DFT results

Task: estimate the rev-vdW-DF2 result for an ordered monolayer of C6H6O (R-OH → RO* + H*, R = phenyl, H* on a surface anion) on clean β-Ga2O3(010) slab (remark: not checked against measurements; the uncoated surface has a lower, rebuilt form; a small difference, which magnifies errors; at one density or more, includes a rearrangement of the surface).
Answer: differential reaction energy per molecule from 1.46 to 2.91 molecules/nm² (negative = favorable) -1.9 eV

Q: What does ωB97M-V/SMD//B3LYP-D4 give for the aqueous cleavage of the Ge-O bond of Ge(OH)-OGeOH (a cluster model of GeO) by OH⁻ (3 further explicit waters, etchant at 1 mol/L, an alternative to the lowest path found, associative path) (remark: this method missed its lab check; rough, as a constrained structure stands in for a saddle)?
A: The Δ‡G at 25 °C (greatest increase from the reactants or any preceding local minimum) is 78.8 kJ mol⁻¹.

Task: estimate the HSE result for a germanium vacancy (V_Ge) near the interface of SiO2 with (110)-oriented Si0.75Ge0.25 biaxially strained to match silicon (Si0.75Ge0.25 side of interface 1, d = 6.8 Å, NN = 1 Ge + 3 Si) (remark: one site in one model; a nearby site is lower; a lower state of another sort isn't counted; this method missed its lab check).
Answer: optical (vertical) defect level for charge 0 → -1, referenced to the valence band edge of Si0.75Ge0.25 0.71 eV, E_relax after vertical transition (0 → -1) 0.21 eV, optical (vertical) defect level for charge -1 → 0, referenced to the valence band edge of Si0.75Ge0.25 0.29 eV, E_relax after vertical transition (-1 → 0) 0.20 eV and ΔQ (0/-1) 4.8 amu^½ Å

Task: estimate the BEEF-vdW on rev-vdW-DF2 geometries result for an ordered monolayer of the phosphonic acid C6H2F5O3P (R-PO(OH)2 → RPO3H* + H*, R = pentafluorophenyl, H* on a surface anion) on clean α-Al2O3(0001) surface (coverage 3.41 molecules nm⁻², 2 per surface cell) (remark: this kind of calculation missed its lab check; such changes were mostly too negative; protons moved, so the layer isn't quite the equation's product; includes a rearrangement of the surface).
Answer: coating-induced vacuum level shift without band bending 1.43 eV

Q: What does DD-r2SCAN give for a Ga-site vacancy neighboring a B-for-Ga substitution in wurtzite GaN (P6_3mc) (energetically preferred configuration in each charge state) (remark: not checked against measurements)?
A: The relaxation volume for q = -1, EF at the VBM is -9.6 Å3, the defect relaxation volume in charge state -1 at EF = E_CBM is -15.7 Å3, the strain derivative of the defect formation energy, dE_f/dε, for biaxial tension in the (001) plane, q = -1, EF at the VBM is 206 meV/%, the lowest slope of formation energy vs. tensile strain among defect orientations, uniaxial stress along [100], charge -1, Fermi level at the valence band maximum is 26 meV/% and the strain coefficient of the formation energy (tension positive) for uniaxial loading along [100] with free lateral relaxation, most positive over orientations, charge -1, Fermi level at EV is 95 meV/%.

Task: estimate the transition-state theory on PBEsol result for a single Ni adatom at an A step (with a square microfacet) of Hf(0001) (remark: the same calculation in r2SCAN+rVV10 missed its lab check on barriers; the prefactor is assumed, and may be tenfold off).
Answer: exchange-mediated step-descent rate per path, 25 °C 6.1 s⁻¹, exchange-mediated step-descent rate per path, 100 °C 1400 s⁻¹, exchange-mediated step-descent rate per path, 250 °C 660000 s⁻¹ and exchange-mediated step-descent rate per path, 400 °C 2e+07 s⁻¹

Q: What does transition-state theory on RPBE with r2SCAN+rVV10's prefactor give for a single Pt adatom on W(110) under 1.5% of biaxial compression (remark: not checked against measurements)?
A: The k_hop per path along the easiest direction (T = 25 °C) is 170 s⁻¹, the k_hop per path along the easiest direction (T = 100 °C) is 15000 s⁻¹, the k_hop per path along the easiest direction (T = 250 °C) is 2.6e+06 s⁻¹ and the k_hop per path along the easiest direction (T = 400 °C) is 4.4e+07 s⁻¹.

Q: What does HSE06 on r2SCAN geometries give for a Zn atom (bonded to 4 O; to 5 O without the defect; 2.43 Å from the defect) at an O vacancy (charge +2; the missing O was bonded to 1 Ga and 3 Zn; nearest metals Zn at 1.7 Å, Zn at 2.4 Å, Ga at 2.4 Å, Zn at 3.0 Å and Ga at 3.3 Å) in amorphous In-Ga-Zn oxide (In:Ga:Zn = 1:1:2) (remark: such values missed their lab check; a learned potential made the glass; includes a lasting rearrangement of the glass)?
A: The nuclear quadrupole coupling constant C_Q of ⁶⁷Zn is -22.1 MHz.

Task: estimate the r2SCAN on HSE06 geometries result for B on C's site next to Ge on Si's site in 4H-SiC (P63mc) (4H polytype, charge 0, spin 1/2, on the hexagonal site of Si and the quasi-cubic site of C, about C1 symmetry, nucleus: B with 3 Si at 1.91 to 1.98 Å and 1 Ge at 2.01 Å, part of the defect and with the most spin) (remark: in a test radical the isotropic part was over 25% off the all-electron value).
Answer: ¹¹B isotropic HFCC 29.8 MHz and dipolar hyperfine coupling T of ¹¹B (A∥ = a_iso + 2T) 20.5 MHz

Q: What does rev-vdW-DF2 give for TiCp(NMe2)3 adsorbed on bare C54-TiSi2(001) (undissociated, 0.64 molecules/nm²) (remark: not checked against measurements; partly dissociated, with a bond stretched by over 18%; the thin slab distorts; the surface is metastable, as it has a lower form; at best metastable, as a reacted form is lower in r2SCAN+rVV10; a bond of the surface opens)?
A: The energy of adsorption, negative when adsorption is favorable is -1.63 eV.

Q: What does GGA-PBEsol give for the band of the Ge-H stretch of GeH bonded to three Ge (one mode per cell) beside the reacting site before the step PH3(g) → PH2* + H* (at two bonded surface atoms (bare Ge and bare Ge)) on otherwise H-covered Ge(110) (1.4 nm² cell) (remark: not checked against measurements)?
A: The IIR per cell (E ⊥ surface) is 14 km/mol.

Task: estimate the r²SCAN result for an In atom (bonded to 5 O and 1 H; to 6 O without the defect; 2.00 Å from the defect) at an O vacancy holding two H (charge +2; as one H on metal and a hydroxyl; the missing O was bonded to 4 In; nearest metals In at 2.1 Å, In at 2.1 Å, In at 2.4 Å, In at 2.6 Å and In at 3.5 Å) in amorphous In2O3 (remark: not checked against measurements; a learned potential made the glass; without the cell's charged background, about 0.2 eV higher per unit of positive charge; with the core hole its sign may differ).
Answer: In 1s BE shift (initial state only) vs. mean In BE of the defect-free film 0.49 eV and change in the atom's initial-state In 1s binding energy on introducing the defect 0.79 eV

Q: What does r2SCAN+rVV10 give for zinc and titanium co-doped AlN, hexagonal BN-like polymorph with planarity enforced, 16.7% and 16.7% of cation sites respectively (pinned to the wurtzite polymorph's (0001) surface mesh, biaxial in-plane strain of +2%, cation disorder from a single Al32Zn8Ti8N48 SQS) (remark: not checked against measurements)?
A: The a-axis length is 3.227 Å and the lattice parameter c is 4.404 Å.

Q: What does r2SCAN+rVV10 give for an orthorhombic (Pca2_1) Hf0.5Zr0.5O2(001) ferroelectric capacitor with O-terminated RuO2(100) electrodes at zero bias (8 cation planes thick, ordered alloy, rutile RuO2 strained to fit the film, abrupt single-domain model, polarization counted from cubic fluorite, with 1 O removed for each outermost cation at its top interface) (remark: not checked against measurements; an electrode reconstructed)?
A: The first-order offset voltage applied to the top electrode to make Pup and P_down equally stable is -0.42 V.

Q: What does GGA-PBEsol give for the band of the symmetric C-H stretch of CH3 bonded to Si (2 modes per cell) at the reacting site before the step O-H* + SiMe3(NMe2) → O-SiMe3* + HNMe2 on α-cristobalite SiO2(101) with OSi(CH3)3 and OH surface densities of 2.4 and 2.4 nm⁻², respectively (1.6 nm² per periodic cell) (remark: not checked against measurements; one of several forms of this termination; rough, from few k-points)?
A: The absolute IR intensity A per cell (E ∥ surface, both directions summed) is 2.9 km/mol.

Q: What does HSE06 on r2SCAN geometries give for Cd-doped 3C-SiC (F-43m) with 3.12% of the C sites substituted (1.5×10²¹ cm⁻³) (without spin-orbit coupling, periodic arrangement of neutral dopant atoms, undoped bulk r2SCAN cell dimensions) (remark: not checked against measurements)?
A: The calculated first moment of the lowest majority-spin in-gap impurity band above the VBM is 1.60 eV, the calculated bottom of the lowest majority-spin impurity band in the gap, above the valence band edge is 1.60 eV, the calculated top of the lowest majority-spin impurity band in the gap above the valence band edge is 2.28 eV, the lowest in-gap impurity-band filling (majority spin) is 100 %, the share on Cd of the lowest majority-spin impurity band in the gap is 30 % and the percentage of the lowest majority-spin in-gap impurity band on the neighbors of Cd is 30 %.

Q: What does RPBE on rescaled rev-vdW-DF2 geometries give for a single S_N substitution 4.3 Å below the (100) surface of TiN (remark: the same calculation in rev-vdW-DF2 missed its lab check on pure metals)?
A: The substitution energy (S taken from gaseous H2S minus H2, N returned to gaseous NH3 minus 3/2 H2) is 2.45 eV.

Q: What does r2SCAN+rVV10 give for a shorted capacitor of polar (Pca21) HfO2 (111) between Ru(0001) electrodes (6 cation planes thick, hcp Ru strained to fit the film, abrupt single-domain model, polarization counted from cubic fluorite, with 1 O added for each outermost cation at its top interface, polarized away from the top interface) (remark: not checked against measurements)?
A: The out-of-plane polarization change ΔPz from cubic fluorite to the film-center structure at zero field is 23.9 μC/cm2, the D (mid-film) is 21.9 μC/cm2, the mid-film ε⊥ (vs. bulk clamped to the film's in-plane lattice) is 0.2 % and the avg. out-of-plane polar cation–anion offset (bulk) is 0.17 Å.

Q: What does r2SCAN+rVV10 give for a shorted capacitor of tetragonal (P4mm) BaTiO3 (001) on SrO-ended SrRuO3(001) and under Au(001) (17 cation planes thick, ending in TiO2, cubic perovskite SrRuO3 and fcc Au strained to fit the film, abrupt single-domain model, polarized away from the top interface, at the interface that the polarization points away from) (remark: not checked against measurements)?
A: The interplanar distance from the film's interfacial cation layer to the nearest electrode plane is 2.52 Å, the rumpling of the electrode's first atomic plane is 0.00 Å, the Q_Bader/A of the electrode's nearer half is 0.68 e/nm², the avg. Bader charge, outermost film O is -1.20 e and the max. height of film O above the film's terminating cation layer is 0.13 Å.

Task: estimate the TASK result for Ga_Hf near the a-HfO2/a-InGaZnO4 interface (z = 2.0 Å into a-HfO2 (z = 0 at interface 2), bonding neighbors: 6 O) (remark: one site in one model; the glass itself may hold the carrier; involves a charge at which the stack's own anions bond to each other; not converged with the cell's size; the same calculation in HSE06 missed its lab check).
Answer: (+1/-1) charge transition level above the VBM of amorphous InGaZnO4 0.38 eV

Q: What does r²SCAN give for the Ir(111)/Si-terminated 3C-SiC(111) coincidence interface containing Ni (one solute per 0.77 nm² of interface, lattice-matched at 4:3 surface cells with a 30° twist, mismatch strain of 1.9% and 1.9% taken up by SiC) (remark: this method missed its lab check; an idealized interface, with no sites tried inside the SiC; the conductor would break within itself first; includes a transfer of charge that parted faces wouldn't have)?
A: The effect of solute on work of separation, per solute atom, Rice-Wang (positive = cohesion-enhancing, negative = embrittling), SiC-side fracture surface carrying the solute is 0.40 eV and the change in work of separation per unit area, solute on the SiC fracture surface is 0.08 J/m2.

Q: What does harmonic transition-state theory on optB88-vdW//rev-vdW-DF2 give for the surface reaction CHC(CF3)O_ads → CC(CF3)O_ads + H_ads on single-crystal Rh(100) (remark: the same calculation in rev-vdW-DF2 missed its lab check on barriers)?
A: The log10 of the rate constant of the forward reaction in s⁻¹ at 200 °C is 4.7, the log10 of the rate constant of the forward reaction in s⁻¹ at 300 °C is 6.2, the log10 of the rate constant of the forward reaction in s⁻¹ at 400 °C is 7.4 and the log₁₀(k_−1/s⁻¹), reverse step, per site with θ = 1 for each reacting adsorbate, T = 300 °C is 7.2.

Task: estimate the r²SCAN result for Al on the Mo site at the tetragonal MoSi2(110)‖bcc Ta(110) coincidence interface (1.06 nm² of interface per solute atom, supercell with 3:7 surface cells, rotation angle 24.7°, in-plane strains in Ta of 1.4% and -3.1%) (remark: not checked against measurements; an idealized interface, with no sites tried inside the Ta; the conductor would break within itself first).
Answer: E_seg^FS from substitutional bulk MoSi2 to the Ta fracture surface (negative = favorable) -2.36 eV

Q: What does HSE give for an In-site vacancy neighboring a S-for-P substitution in ZB InP (charge 0, spin 1, about Cs symmetry, nucleus: In with 4 P at 2.54 to 2.56 Å, 2.55 Å from the atom with the most spin, mean of 2 alike) (remark: the ground state is unsure)?
A: The net spin within the atom's Voronoi cell is 0.003 electrons, the s contribution to the site's PAW-sphere spin magnetisation is -0.005 electrons, the site-projected net spin of p character (PAW sphere) is -0.005 electrons and the atomic d spin population ρd (PAW sphere) is 0.009 electrons.